Simulation summary

At the HSE06 hybrid DFT level, Ta on Hf's site next to interstitial H in HfZrO4 [Pc] (polar orthorhombic phase, Hf and Zr in alternate (001) planes, charge +1, spin 1/2, about C1 symmetry, nucleus: Ta with 7 O at 2.01 to 2.31 Å, part of the defect and with the most spin) (remark: transition-metal guests' couplings missed their lab check; this charge is never the stable one; the orbital term is left out, and may be large; the isotropic part lacks core polarization; in a test radical the isotropic part was over 25% off the all-electron value) shows a dipolar hyperfine coupling constant of ¹⁸¹Ta (T in A∥ = a_iso + 2T) of -72.8 MHz.